When the VSiO3 (22-1) surface (C2/c, No. 15) is calculated with r2SCAN+U, the ionization energy is 4.37 eV. When the pyrochlore yttrium hafnate (110) surface is calculated with r2SCAN+rVV10, the ionization energy is 5.83 eV. When the CuGa3As2Se2 (001) surface (P-4m2, No. 115) is calculated with DFT-r2SCAN, the ionization energy is 5.79 eV. When the Ga2GeSe (110) surface (I-42d, No. 122) is calculated with r2SCAN+rVV10, the ionization energy is 5.07 eV. We ran DFT-r2SCAN on the actinium nitride (100) surface (Fm-3m, No. 225) and found that its ionization energy is 2.63 eV. We ran DFT-r2SCAN on the zinc peroxide (100) surface (Pa-3, No. 205) and found that its ionization energy is 5.38 eV. When the potassium sulfite (0001) surface (P-3m1, No. 164) is calculated with r2SCAN+rVV10, the ionization energy is 3.65 eV. When the (001) surface of LiMnTiO4 (P4322) is calculated with DFT-r2SCAN, the ionization energy is 5.21 eV. We ran r2SCAN+rVV10 on the (120) surface of HgCd4Te5 (I-4) and found that its ionization energy is 5.41 eV. We ran DFT-r2SCAN on the MgHgCd2S4 (102) surface (I-42m, No. 121) and found that its ionization energy is 6.27 eV. When the CdInSbTe (11-20) surface (R3m, No. 160) is calculated with r2SCAN+rVV10, the ionization energy is 5.11 eV. We ran DFT-r2SCAN on the (010) surface of LaMoO4 (C2/c) and found that its ionization energy is 3.87 eV.